With RPBE//r2SCAN+rVV10, we obtain for the reaction H(surface) + 1/2 F2(g) → F(surface) + 1/2 H2(g) on diamond(111), with one H on each top C atom, after replacing 1.1 H per nm² by F (in-plane supercell area: 0.88 nm2) (remark: r2SCAN+rVV10 missed its lab check on metals) an average ΔE of reaction over the coverage range from zero to the present coverage of -1.86 eV.
With r2SCAN, we obtain for a Zn atom (bonded to 4 O; to 5 O without the defect; 2.46 Å from the defect) at an O vacancy holding one H (charge +1; as H on metal; the missing O was bonded to 2 Ga and 2 Zn; nearest metals Ga at 1.8 Å, Ga at 1.9 Å, Zn at 2.5 Å, Zn at 2.7 Å and Zn at 3.3 Å) in amorphous In-Ga-Zn-O (In:Ga:Zn = 1:1:4) (remark: not checked against measurements; a learned potential made the glass; includes a lasting rearrangement of the glass; without the cell's charged background, about 0.2 eV higher per unit of positive charge; with the core hole its sign may differ) an initial-state Zn 1s binding energy relative to the average for zinc in the defect-free film of 0.10 eV and a Zn 1s binding energy shift in the initial-state approximation, relative to the same atom without the defect of 0.18 eV.
Calculations on cleavage through a sheet of interstitial H in the (100) plane of molybdenum in Im-3m (H areal density 5.03 nm⁻², i.e. 1 per 2 in-plane primitive cells, uncharged cell, interlayer spacing 1.58 Å at the cut) with r2SCAN (remark: r2SCAN probably overstates the clean faces' magnetism) yield a change in relaxed work of separation per H atom (bulk-to-surface segregation energy, negative if embrittling) of -1.42 eV and a relative change in relaxed cleavage energy compared with the pristine crystal of -16.9 %.
Calculations on the Al vacancy at the Al core of the 30° Shockley partial in aluminum arsenide in F-43m (Burgers vector 1/6⟨112⟩, line along ⟨110⟩, glide plane (111), core structure: glide set, with its core atoms paired along the line, one defect per 16.1 Å of line) with r2SCAN (remark: not checked against measurements) yield a (+3/+1) transition level above the bulk valence band maximum for the defect in bulk material of 0.27 eV, a (+1/0) transition level above the bulk valence band maximum for the defect in bulk material of 0.34 eV, a (0/-1) transition level above the bulk valence band maximum for the defect in bulk material of 0.56 eV, a (-1/-2) transition level above the bulk valence band maximum for the defect in bulk material of 0.85 eV and a (-2/-3) transition level above the bulk valence band maximum for the defect in bulk material of 1.19 eV.
Calculations on an In atom (bonded to 6 O; to 5 O without the defect; 2.77 Å from the defect) at interstitial H (charge -1; as a hydroxyl; nearest metals Zn at 2.5 Å, Zn at 2.6 Å, In at 2.7 Å, In at 2.8 Å and In at 2.9 Å) in non-crystalline In-Zn oxide of metal composition In:Zn = 2:1 with r2SCAN (remark: such values missed their lab check, which had only other elements; a learned potential made the glass; metals trap two of the electrons, and in HSE06 such forms are almost never as stable as charge +1; includes a lasting rearrangement of the glass; the sign means little, as η is near 1) yield a ¹¹⁵In NMR quadrupolar coupling parameter C_Q of -189 MHz and a quadrupolar asymmetry parameter η_Q of 0.98.
Calculations on an N atom (bonded to H, N and C) of intact adsorbed benzotriazole on pristine CoSi2(111) terminated by a complete Si–Co–Si triple layer (surface coverage 0.91 nm⁻²) with RPBE ΔSCF on r2SCAN+rVV10 geometries (remark: its lab check passed, but had no case like this) yield a N 1s BE (vs. E_F, one-point calibration to experiment) of 401.14 eV.
With r2SCAN molecular dynamics, we obtain for one impact of a neutral 25 eV Ar atom on hydroxylated (-111) surface of monoclinic HfO2, with 2.3 terminal and 2.3 bridging OH per nm², after 4.6 OH per nm² have been exchanged for F (incident along the surface normal, on a trajectory passing 1.81 Å from the O atom 0.2 Å below the top and 0.91 Å from the O atom 1.0 Å below the top, substrate at 0 K, depth measured down from the topmost host atom, negative above it) (remark: one trajectory, not a mean) a change in potential energy ΔU at t = 1.2 fs of -0.03 eV, a change in potential energy ΔU at t = 7.1 fs of -0.05 eV, a change in potential energy ΔU at t = 13 fs of 0.04 eV, a change in potential energy ΔU at t = 18.9 fs of 0.85 eV, a change in potential energy ΔU at t = 24.9 fs of 4.70 eV and a change in potential energy ΔU at t = 32.8 fs of 14.63 eV.
Calculations on a W_Ge center in Ge4SeS3 in P-1 (ordered compound, not a random alloy, Wyckoff site 2i, 3 × S at d_avg = 2.44 Å) with r2SCAN+rVV10 with HSE06 band edges (remark: such peaks were too low in GaN) yield a PL band maximum ħω_max for radiative capture of a VBM hole in charge state -1 of 0.68 eV.